Compound; Case; Method; Remark; ¹⁷O quadrupole coupling constant (C_Q) [MHz]; Quadrupolar asymmetry
glassy InGaZnO4; "O atom (bonded to 2 Ga and 1 Zn; 1.90 Å from the defect) at interstitial H (charge -1; as a hydroxyl; nearest metals Ga at 2.3 Å, Ga at 2.4 Å, Ga at 2.7 Å, Zn at 2.7 Å and Zn at 2.7 Å)"; r2SCAN; "such values missed their lab check; a learned potential made the glass; the structure isn't a minimum in HSE06; it may ionize in a larger cell; metals trap two of the electrons, and in HSE06 such forms are almost never as stable as charge +1; includes a lasting rearrangement of the glass; the sign means little, as η is near 1"; 4.99; 0.93
amorphous Ga-Zn-O with Ga:Zn = 1:1; O atom (bonded to 1 Ga and 2 Zn at 1.81 to 1.95 Å), quenched structure 1, no defects; r2SCAN; "such values missed their lab check; a learned potential made the glass; the sign means little, as η is near 1"; -4.60; 0.99